Computed values

formula & symmetry & system & theory & result \\
\hline
ZnSnAsP & I-42d & random mixed crystal & HSE06 & gap from the valence-band maximum to the conduction-band edge at zone-boundary k = (0.5, 0.5, 0) 1.58 eV \\
Al0.636Ga0.364As & F-43m & random mixed crystal & HSE06 & L-point conduction-band edge relative to the valence-band top 2.34 eV \\